Calculated properties

* AuAgBr5 (space group C2/m), -0.8% biaxial strain in the (100) plane: r²SCAN+D3(BJ) longest Au–X distance (X = first-shell neighbor) 2.450 angstrom, out-of-plane strain ε$_⊥$ for the (100) orientation 0.631 %
* A15 Mo$_3$Ge, at 1.5 GPa: PBEsol volume per atom 14.7 A^3/atom
* La$_3$Y$_2$LuO$_9$ (space group P3m1, trigonal), -1.5% biaxial strain in the (10-10) plane: CHGNet 0.3.0 (machine-learned potential) strain-induced change in total energy 0.600 meV atom⁻¹, mean in-plane stress σ$_∥$ (positive = tensile) -0.657 GPa
* BaMnNiP$_2$ (space group I$\bar{4}$m2, tetragonal), +1.5% shear strain between [001] and [100]: PBEsol+DMFT highest long-lived on-site d-electron moment in the paramagnetic (PM) phase 0.614 μB, largest equal-time local magnetic moment of any d shell 2.081 μB, quasiparticle mass renormalisation 1.437
* InGaAlSb$_3$ (space group Cm, monoclinic): HSE06 N(E) within ~0.4 eV of E$_F$ 0.365 states/eV per atom
* LiMgFeO$_3$ (space group Imm2, orthorhombic), -0.75% uniaxial strain along [001]: r²SCAN a-axis lattice constant 2.957 angstrom, b lattice parameter 4.082 angstrom, c lattice constant 8.854 angstrom, mass per unit volume 4.198 g/cc, average nearest-neighbor distance ⟨d$_{NN}$⟩ 2.036 angstrom, d$_{min}$(O–first shell) 2.024 angstrom
* MgInGaSiO$_6$ (space group R3, rhombohedral): PBEsol calculated electronic band gap 2.96 eV
* Mn$_3$Si (space group Pm$\bar{3}$n, cubic), at 6 GPa: PBEsol+DMFT highest long-lived on-site d-electron moment in the paramagnetic (PM) phase 0.673 μB, largest equal-time local magnetic moment of any d shell 2.038 μB, quasiparticle mass renormalisation 1.761
* CoNi6Ga (space group P4/mmm): MACE-MPA-0 (machine-learned potential) (remark: without LO-TO splitting) ω$_{max}$(Γ) 260 cm⁻¹
* Ni$_3$AuSn$_2$ (space group P6/mmm, hexagonal): LDA+SOC (remark: doubtful) N(E) within ~0.2 eV of E$_F$ 0.627 states/eV per atom
* In2Al4As5Sb (space group P3m1): HSE06 heat of formation -0.45 eV atom⁻¹
* Sr$_2$MnTaO$_6$ (space group Fm$\bar{3}$m, cubic): r²SCAN heat of formation -3.06 eV atom⁻¹